Simulation summary

Compound  Case  Functional  Remark  Result
N-decorated O vacancy near the interface of amorphous SiO₂ on amorphous InGaZnO₄ (interface model 2)  0.5 Å from interface 1 on the amorphous InGaZnO₄ side  HISS  one site in one model; includes a wider rearrangement of the stack; the same calculation in HSE06 missed its lab check  transition level above valence band of amorphous InGaZnO4 (+3/0) 1.35 eV
O vacancy with added N near the amorphous Al₂O₃/amorphous InGaZnO₄ interface  0.6 Å from interface 1 on the amorphous Al₂O₃ side  HISS  one site in one model; includes a wider rearrangement of the stack; the same calculation in HSE06 missed its lab check  transition level above valence band of amorphous InGaZnO4 (+3/+2) 1.83 eV; transition level above valence band of amorphous InGaZnO4 (+2/0) 2.42 eV; transition level above valence band of amorphous InGaZnO4 (+2/-1) 2.34 eV